Simulation summary

AlAs4In4P (Imm2, orthorhombic) (+3% uniaxial strain along [100]) was studied in DFT (r2SCAN), where its frequency of the lowest Γ-point optical mode (negative values denote imaginary frequencies) equals 47.86 cm-1.
CaS2Sr (R-3m, rhombohedral) (+3% biaxial strain in the (10-10) plane) was studied in PET-MAD-S 1.6 (machine-learned potential), where its V/N equals 26.4 Å³ per atom.